We ran PBEsol0 on the (1 0 0) face of tetragonal zirconium oxysulfide (9.0 Å film) and found that its calculated minimum direct band gap is 3.135 eV.

We ran DFT-PBE on Na3AgS2 in Ibam and found that its calculated width of the largest electronic gap close to EF is 2.275 eV and its calculated HOMO-LUMO energy gap ΔEHL is 2.275 eV.

We ran DFT-PBEsol on the (001) surface of B-Ta2O5 in C2/c (8.1 Å film) and found that its E_vac − E_CBM is 5.4 eV. Experiment gives Ta2O5 (phase not stated) an electron affinity of 3.3 eV.

When BaSrO2 in No. 166 is calculated with rigid-ion Morse (force field), the atomic volume is 19 Å^3/atom.